Simulation summary

Im-3m Li(100) on I4/mmm Sr4As2O(001) by r2SCAN+rVV10 (remark: this method failed a lab check: work of separation) -> ideal work of separation 0.502 J m⁻²
rhombohedral B6As(0001) with a monoclinic MnPS3(001) overlayer by r2SCAN+rVV10 -> ideal work of separation 0.897 J m⁻², minimum atom–atom distance between film and substrate 1.90 Å, potential step due to the interface dipole 0.0746 eV